PBEsol run on zinc-blende ZnSe (F-43m) (remark: doubtful) finished: static permittivity = 10.3 [experimental value: static permittivity 9.1 (cubic, 300 K)]
HSE06 run on MgS3Y2 (P-3m1, #164) (remark: doubtful: it includes the strain energy of another functional's geometry) finished: energy of formation = -1.97 eV per atom
HISS+SOC run on CKP (Cc, #9) finished: bulk modulus = 7 GPa
HSE06 run on ordered Sc0.5Al0.5N (C2/m, #12), +1% strain applied along the [100] axis finished: calculated smallest direct gap = 2.780 eV
r2SCAN+D3(BJ)-ATM run on YCdIn2 (C2/m) finished: volume = 23.6 Å³ per atom
PBEsol+U run on Be2Se4TeZn3 (R3m, #160), biaxially strained by -3% in the (11-20) plane finished: energy relative to the unstrained cell = 16.29 meV/atom, mean in-plane stress, positive in tension = -4.209 GPa
r2SCAN run on Nb2Ru (Fmmm, #69) finished: volume = 16.5 Å³ per atom
HSE06 run on Ca2O3V (Immm, #71) finished: net moment = 0.00 μB per atom